First-principles data

An O atom (neighbours Zn at 1.92 Å (which has 4 O), Zn at 1.95 Å (5 O), In at 2.33 Å (5 O)) in amorphous InGaZnO4 (cooled at 3 K/ps) (defect-free, quenched sample 2, 1 eV broadening, energy scale calibrated to ZnO's measured peak) was studied in r2SCAN with a full core hole (remark: not checked against measurements; a learned potential made the glass), where its absolute height of the 1st of 3 peaks in the oxygen K-edge absorption spectrum equals 0.99 Mb, its oxygen K-edge photoabsorption cross section at peak 2 of 3 equals 0.51 Mb and its absolute height of the 3rd of 3 oxygen K-edge absorption peaks equals 0.54 Mb. An O atom (neighbours Ga at 1.96 Å (which has 5 O), In at 2.04 Å (5 O), In at 2.20 Å (5 O), In at 2.24 Å (6 O)) in amorphous In-Ga-Zn oxide (In:Ga:Zn = 3:1:2) (defect-free, quenched sample 4, rearranged to a lower form, 1 eV broadening, energy scale calibrated to ZnO's measured peak) was studied in LAK with a full core hole on r2SCAN geometries (remark: not checked against measurements; a learned potential made the glass), where its absolute height of the 1st of 2 peaks in the oxygen K-edge absorption spectrum equals 1.00 Mb and its oxygen K-edge photoabsorption cross section at peak 2 of 2 equals 0.76 Mb. An O atom (neighbours In at 2.09 Å (which has 5 O), In at 2.15 Å (6 O), In at 2.24 Å (6 O)) in amorphous In-Ga-Zn oxide (In:Ga:Zn = 2:1:2) (defect-free, quenched sample 3, 1 eV broadening, energy scale calibrated to ZnO's measured peak) was studied in r2SCAN with half a core hole (remark: not checked against measurements; a learned potential made the glass), where its absolute height of the 1st of 2 peaks in the oxygen K-edge absorption spectrum equals 0.74 Mb and its oxygen K-edge photoabsorption cross section at peak 2 of 2 equals 1.27 Mb. Within r2SCAN with a full core hole, an O atom (neighbours Ga at 1.85 Å (which has 5 O), Ga at 1.92 Å (5 O), In at 2.19 Å (6 O)) in a-InGaO (In:Ga = 3:1) (defect-free, melt-quenched sample 4, broadened by 1 eV, energy scale aligned to the experimental peak of ZnO) (remark: not checked against measurements; a learned potential made the glass) is found to have an absolute height of the 1st of 3 peaks in the oxygen K-edge absorption spectrum of 1.17 Mb, an oxygen K-edge photoabsorption cross section at peak 2 of 3 of 0.79 Mb and an absolute height of the 3rd of 3 oxygen K-edge absorption peaks of 0.48 Mb. An O atom (neighbours Ga at 1.88 Å (which has 4 O), Zn at 2.00 Å (4 O), Zn at 2.01 Å (4 O), Zn at 2.18 Å (4 O)) in amorphous phase of In-Ga-Zn-O with 5:1:6 cation stoichiometry (defect-free, melt-quenched sample 1, broadened by 1 eV, energy scale aligned to the experimental peak of ZnO) was studied in LAK with a full core hole on r2SCAN geometries (remark: not checked against measurements; a learned potential made the glass), where its absolute height of the 1st of 3 peaks in the oxygen K-edge absorption spectrum equals 1.08 Mb, its oxygen K-edge photoabsorption cross section at peak 2 of 3 equals 1.06 Mb and its absolute height of the 3rd of 3 oxygen K-edge absorption peaks equals 0.47 Mb. An O atom (neighbours Ga at 1.86 Å (which has 4 O), Ga at 1.97 Å (5 O), In at 2.11 Å (6 O); 2.4 Å from the defect) at an O vacancy (charge 0; the missing O was bonded to 2 Ga and 1 Zn; nearest metals Zn at 1.5 Å, Ga at 1.6 Å, Ga at 2.3 Å, Ga at 2.5 Å and Ga at 3.4 Å) in amorphous phase of In-Ga-Zn-O with 2:1:1 cation stoichiometry (broadened by 1 eV, energy scale aligned to the experimental peak of ZnO) was studied in LAK with a full core hole on r2SCAN geometries (remark: not checked against measurements; a learned potential made the glass), where its absolute height of the 1st of 3 peaks in the oxygen K-edge absorption spectrum equals 0.88 Mb, its oxygen K-edge photoabsorption cross section at peak 2 of 3 equals 0.67 Mb and its absolute height of the 3rd of 3 oxygen K-edge absorption peaks equals 0.45 Mb. Within r2SCAN with half a core hole, an O atom (neighbours Zn at 2.04 Å (which has 4 O), In at 2.16 Å (5 O), In at 2.25 Å (5 O), In at 2.27 Å (6 O); 2.88 Å from the defect) at an O vacancy (charge 0; the missing O was bonded to 2 In and 2 Ga; nearest metals Ga at 1.5 Å, Ga at 1.9 Å, In at 2.4 Å, In at 2.5 Å and Zn at 3.5 Å) in amorphous phase of In-Ga-Zn-O with 4:2:3 cation stoichiometry (broadened by 1 eV, energy scale aligned to the experimental peak of ZnO) (remark: not checked against measurements; a learned potential made the glass; it may ionize in a larger cell) is found to have an absolute height of the 1st of 2 peaks in the oxygen K-edge absorption spectrum of 1.25 Mb and an oxygen K-edge photoabsorption cross section at peak 2 of 2 of 0.80 Mb. An O atom (of a hydroxyl; neighbours Ga at 1.88 Å (which has 4 O), Ga at 2.12 Å (5 O), In at 2.39 Å (6 O); H at 0.999 Å; 1.0 Å from the defect) at interstitial H (charge +1; as a hydroxyl; nearest metals Ga at 2.3 Å, Ga at 2.3 Å, Ga at 2.5 Å, Ga at 2.9 Å and In at 3.2 Å) in amorphous In-Ga oxide (In:Ga = 1:1) (1 eV broadening, energy scale calibrated to ZnO's measured peak) was studied in r2SCAN with half a core hole (remark: not checked against measurements; a learned potential made the glass), where its absolute height of the 1st of 3 peaks in the oxygen K-edge absorption spectrum equals 0.66 Mb, its oxygen K-edge photoabsorption cross section at peak 2 of 3 equals 0.97 Mb and its absolute height of the 3rd of 3 oxygen K-edge absorption peaks equals 1.38 Mb. An O atom (neighbours In at 2.09 Å (which has 5 O), In at 2.17 Å (5 O), In at 2.19 Å (5 O); 2.44 Å from the defect) at an O vacancy (charge +2; the missing O was bonded to 4 In; nearest metals In at 2.3 Å, In at 2.4 Å, In at 2.5 Å, In at 2.6 Å and In at 3.6 Å) in amorphous In-Ga-Zn oxide (In:Ga:Zn = 3:1:1) (1 eV broadening, energy scale calibrated to ZnO's measured peak) was studied in r2SCAN with half a core hole (remark: not checked against measurements; a learned potential made the glass), where its absolute height of the 1st of 3 peaks in the oxygen K-edge absorption spectrum equals 1.00 Mb, its oxygen K-edge photoabsorption cross section at peak 2 of 3 equals 1.25 Mb and its absolute height of the 3rd of 3 oxygen K-edge absorption peaks equals 0.41 Mb. An O atom (neighbours Zn at 1.96 Å (which has 4 O), Zn at 2.05 Å (4 O), In at 2.07 Å (5 O), Zn at 2.36 Å (5 O), Zn at 2.44 Å (5 O)) in amorphous In-Zn oxide (In:Zn = 1:3) (defect-free, quenched sample 2, 1 eV broadening, energy scale calibrated to ZnO's measured peak) was studied in LAK with a full core hole on r2SCAN geometries (remark: not checked against measurements; a learned potential made the glass), where its absolute height of the 1st of 3 peaks in the oxygen K-edge absorption spectrum equals 0.88 Mb, its oxygen K-edge photoabsorption cross section at peak 2 of 3 equals 0.39 Mb and its absolute height of the 3rd of 3 oxygen K-edge absorption peaks equals 0.39 Mb. Within r2SCAN with half a core hole, an O atom (neighbours Zn at 1.96 Å (which has 4 O), In at 2.04 Å (5 O), In at 2.15 Å (5 O), In at 2.41 Å (6 O)) in amorphous phase of In-Ga-Zn-O with 5:1:3 cation stoichiometry (defect-free, melt-quenched sample 4, broadened by 1 eV, energy scale aligned to the experimental peak of ZnO) (remark: not checked against measurements; a learned potential made the glass) is found to have an absolute height of the 1st of 2 peaks in the oxygen K-edge absorption spectrum of 0.92 Mb and an oxygen K-edge photoabsorption cross section at peak 2 of 2 of 1.02 Mb. An O atom (neighbours Ga at 2.05 Å (which has 5 O), In at 2.11 Å (5 O), In at 2.24 Å (6 O), In at 2.29 Å (6 O)) in amorphous phase of In-Ga-Zn-O with 4:1:1 cation stoichiometry (defect-free, melt-quenched sample 1, broadened by 1 eV, energy scale aligned to the experimental peak of ZnO) was studied in r2SCAN with a full core hole (remark: not checked against measurements; a learned potential made the glass), where its absolute height of the 1st of 2 peaks in the oxygen K-edge absorption spectrum equals 1.16 Mb and its oxygen K-edge photoabsorption cross section at peak 2 of 2 equals 0.77 Mb. An O atom (neighbours Zn at 1.85 Å (which has 3 O), Zn at 2.01 Å (4 O), Zn at 2.02 Å (4 O), In at 2.24 Å (6 O)) in amorphous phase of In-Ga-Zn-O with 1:1:2 cation stoichiometry (defect-free, melt-quenched sample 1, broadened by 1 eV, energy scale aligned to the experimental peak of ZnO) was studied in LAK with a full core hole on r2SCAN geometries (remark: not checked against measurements; a learned potential made the glass), where its absolute height of the 1st of 4 peaks in the oxygen K-edge absorption spectrum equals 0.89 Mb, its oxygen K-edge photoabsorption cross section at peak 2 of 4 equals 0.71 Mb, its absolute height of the 3rd of 4 oxygen K-edge absorption peaks equals 0.69 Mb and its σ_abs at the 4th of 4 O K-edge maxima equals 0.32 Mb. Within r2SCAN with a full core hole, an O atom (neighbours Ga at 1.86 Å (which has 5 O), Zn at 1.91 Å (4 O), In at 2.06 Å (5 O); 2.53 Å from the defect) at an O vacancy (charge +2; the missing O was bonded to 1 In and 2 Ga; nearest metals In at 1.8 Å, Ga at 1.9 Å, Ga at 2.2 Å, Ga at 3.5 Å and Zn at 3.7 Å) in amorphous phase of In-Ga-Zn-O with 1:2:1 cation stoichiometry (broadened by 1 eV, energy scale aligned to the experimental peak of ZnO) (remark: not checked against measurements; a learned potential made the glass; includes a lasting rearrangement of the glass) is found to have an absolute height of the 1st of 5 peaks in the oxygen K-edge absorption spectrum of 0.81 Mb, an oxygen K-edge photoabsorption cross section at peak 2 of 5 of 0.69 Mb, an absolute height of the 3rd of 5 oxygen K-edge absorption peaks of 0.69 Mb, a σ_abs at the 4th of 5 O K-edge maxima of 0.68 Mb and a σ_abs at the 5th of 5 O K-edge maxima of 0.58 Mb. Within r2SCAN with half a core hole, an O atom (neighbours Ga at 1.89 Å (which has 4 O), Zn at 2.03 Å (4 O), Ga at 2.15 Å (5 O), In at 2.17 Å (5 O)) in amorphous In-Ga-Zn oxide (In:Ga:Zn = 1:1:4) (defect-free, quenched sample 3, 1 eV broadening, energy scale calibrated to ZnO's measured peak) (remark: not checked against measurements; a learned potential made the glass) is found to have an absolute height of the 1st of 4 peaks in the oxygen K-edge absorption spectrum of 1.16 Mb, an oxygen K-edge photoabsorption cross section at peak 2 of 4 of 1.04 Mb, an absolute height of the 3rd of 4 oxygen K-edge absorption peaks of 0.84 Mb and a σ_abs at the 4th of 4 O K-edge maxima of 0.52 Mb.